Computed values

| formula | symmetry | system | theory | remark | electron affinity (EA) [eV] |
|---|---|---|---|---|---|
| HfTeSe4 | C2/m | two-dimensional (2D) nanosheet, 2L | r2SCAN+D3(BJ) | - | 4.6 |
| CoAs2O6 | P-31m | (10-11)-oriented surface, t_film = 9.1 Å | hybrid DFT (HSE06) | not the ground state | 4.6 |